Calculated properties

With PBEsol, we obtain for Ca₃CSe (space group Pm3̄m) a density of 2.998 g/cm3, an average nearest-neighbor distance of 2.648 angstrom, a lattice constant a of 4.891 angstrom and an average Se-site bond length (12 nearest neighbors) of 3.459 angstrom.
Calculations on Ti₃Pd₄NiSi₈ (space group Pm) with PBE yield an E_form of -0.45 eV per atom.
Calculations on ZrWN₂ (space group P6̄) with r2SCAN yield a mean atomic volume of 11.8 A^3/atom.
With r2SCAN+rVV10, we obtain for Th₂N₂BrCl (space group P2₁/m) ((001) in-plane biaxial strain of -1.5%) a CBM effective mass of 0.63 m₀.